Computed values

GaSb(110) clean surface, reaction In(CH3)3(g) → In(CH3)2* + CH3* (dissociative adsorption; In(CH3)2 goes to the Sb atom and CH3 to the Ga atom) at two bonded surface atoms (bare Ga and bare Sb), 1.58 nm² cell by r2SCAN+rVV10 → In-Sb internuclear distance across the new bond in the optimized product structure 2.83 Å, C-Ga internuclear distance across the new bond in the optimized product structure 1.98 Å
gaseous MoCl2Br2, name: dibromodichloromolybdenum by binary-encounter-Bethe (BEB) theory on G0W0 levels//ωB97X-D3(BJ) (remark: not checked against measurements) → peak electron-impact total ionization cross section (TICS) 20.1 Å², position of the maximum in the electron ionisation cross-section 66 eV
the reaction Rh(CH3C(O)CHC(CH2)O)(acac)2* → Rh(acac)2* + CH3C(O)CHC(CH2)O* on Rh(111) precovered with 23.5 B per nm², 1.57 nm² cell, acac: acetylacetonate by r2SCAN+rVV10//rev-vdW-DF2 (remark: the same calculation in rev-vdW-DF2 missed its lab check on clean surfaces' barriers; the layer has a lower arrangement that the search missed; the surface itself rearranges; the energy of spin polarization is rev-vdW-DF2's; counts from the reactant's rearranged layer; the search may have missed a lower arrangement of the layer; the slab's lower magnetic state isn't used; it binds differently on the clean surface; the clean surface's cell may differ in width) → transition-state energy relative to that on the clean surface, both referenced to the gas phase -0.57 eV
amorphous In-Ga oxide (In:Ga = 1:1), Ga atom (bonded to 4 O and 1 H; to 5 O without the defect; 1.92 Å from the defect) at an O vacancy holding two H (charge 0; as two H on metals; the missing O was bonded to 2 In and 2 Ga; nearest metals Ga at 2.2 Å, Ga at 2.2 Å, In at 2.3 Å, In at 2.8 Å and In at 3.4 Å) by LAK on r2SCAN geometries (remark: such values missed their lab check; a learned potential made the glass) → ⁷¹Ga C_Q 16.9 MHz